Simulation summary

[r2SCAN meta-GGA] Ti12O23(O2) (C2/m), neutral Ti vacancy: change of the net moment by a vacancy = 2 μB